| compound | system | method | remark | result |
|---|---|---|---|---|
| antipolar Pbca polymorph of HfO2 co-substituted with gadolinium (12.5% of metal sites) and silicon (6.25% of metal sites) and compensated by oxygen vacancies (3.12% of oxygen sites) | relaxed lattice parameters and positions (zero stress), one Hf26Gd4Si2O62 SQS, no configurational averaging | r2SCAN+rVV10 | - | mean Gd charge state from Bader partitioning, positive for electron loss 2.21 e; mean Hf charge state from Bader partitioning, positive for electron loss 2.72 e; mean Si charge state from Bader partitioning, positive for electron loss 3.31 e; mean O charge state from Bader partitioning, positive for electron loss -1.39 e |
| Gd-doped polar orthorhombic ZrO2 (Pca2₁) with Gd on 12.5% of cation sites and charge-compensating vacancies on 3.12% of O sites | epitaxially strained to the (111) plane of the polar phase at +2% biaxial strain, in its own lowest-energy orientation, single Zr28Gd4O62 SQS | r2SCAN+rVV10 | the best-oriented polar phase is strongly distorted | mean Gd charge state from Bader partitioning, positive for electron loss 2.22 e; mean Zr charge state from Bader partitioning, positive for electron loss 2.68 e; mean O charge state from Bader partitioning, positive for electron loss -1.35 e |
| gadolinium-doped HfO2, monoclinic P21/c polymorph, 6.25% cation-site substitution, 1.56% of O sites vacant as compensation | epitaxially strained to the (111) plane of the polar phase at -1% biaxial strain, in its own lowest-energy orientation, single Hf30Gd2O63 SQS | r2SCAN+rVV10 | the monoclinic phase is strongly distorted | mean Gd charge state from Bader partitioning, positive for electron loss 2.21 e |